First-principles data

PET-MAD-S 1.6 (machine-learned potential) gives MgZn₃W₄O₁₆ [C2] an atomic volume of 10.9 Å³ per atom.
DFT (LDA) gives BaMg2La [Fm-3m] a lowest optical-branch frequency at the BZ center (negative for an imaginary mode) of 93.31 cm^-1.
r²SCAN+D3(BJ) gives HfTeHI [R3m] (applied [11̄00]–[0001] shear of +4.5%) an orientationally averaged effective hole mass (harmonic average) of 0.592 mₑ, an E_strain of 1.645 meV per atom and a shear stress of 0.549 GPa.
mBEEF predicts that Li2SiSeO6 [R3] has a heat of formation of -1.94 eV atom⁻¹.